{"compound": "Al2Ga2N3As", "space_group": "P3m1, no. 156", "system": "biaxial ε∥ = +3%, (0001) plane", "method": "DFT-PBEsol", "V/N [Å³/atom]": 14}
{"compound": "Sc4GeO8", "space_group": "C2/m, no. 12", "method": "DFT-PBEsol", "V/N [Å³/atom]": 12}